DFT results

| Crystal | Symmetry | Case | Functional | Mean Na–O distance (defect Na to 6 O neighbours) [angstrom] | Total spin moment m_spin [μ_B] |
|---|---|---|---|---|---|
| bixbyite In2O3 | Ia-3 | Na_In, charge state -2, S6 symmetry | r²SCAN | 2.333 | 0 |